First-principles data

crystal, space group, system, theory, remark, substitution energy [eV]
cubic CaO3Si perovskite, -, "Rh_{Si} defect, substitution level 1/8", HSE, doubtful: it includes the strain energy of another functional's geometry, 7.5
monoclinic As4GaIn3, #8, "Pb_{Ga} defect (site 1 of 2), substitution level 1/6", MACE-MPA-0 (machine-learned potential), -, 0.9
tetragonal As5Ca8Se, #82, "Bi_{As} defect (site 1 of 2), substitution level 1/10", GGA-PBEsol, -, 0.9
rhombohedral Ba2La2O12W2Zn, #148, "Ta_{W} defect, substitution level 1/4", r²SCAN, -, 0.0
monoclinic InMg7, #12, "Ag_{In} defect, substitution level 1/4", MS-B86bl, doubtful: it includes the strain energy of another functional's geometry, 0.1
rock-salt InAs, Fm-3m, "Ge substituting for As, 1 in 16", DFT-LDA, -, 0.6
rhombohedral B2S4Sr, #148, "As_{S} defect (2-fold site), substitution level 1/24", SevenNet-0 (machine-learned potential), -, 1.7
tetragonal CoFe7, #139, "Pt_{Fe} defect (site 1 of 3), substitution level 1/28", BEEF-vdW, doubtful: it includes the strain energy of another functional's geometry, -0.4